Task: estimate the RPBE result for Mn substituting for Cu at the (101)[010] symmetric tilt grain boundary in θ-CuAl$_2$ (1.08 solute atoms/nm²) (remark: not checked against measurements; a lower structure of the clean boundary exists; the solute's site lies off the boundary plane).
Answer: minimum E$_{seg}$ with respect to an equivalent bulk CuAl$_2$ site (negative if bound) -0.08 eV